* free-standing ZrO2 slab (parent phase: monoclinic P21/c, orientation: (001), cation layers: 6), p(2×1), clean surfaces, 2 substitutional Nd at Zr sites with 1 O vacancy per 54 Å² cell, dopants in the surface cation layer: LDA on r2SCAN+rVV10 geometries (remark: not checked against measurements; includes a lasting rearrangement of the host) energy of solution of Nd from hexagonal Nd2O3, releasing monoclinic ZrO2 -0.485 eV per Nd, dopant-induced shift in the vacuum-level step ΔE_vac (dopant side minus far side) -1.80 eV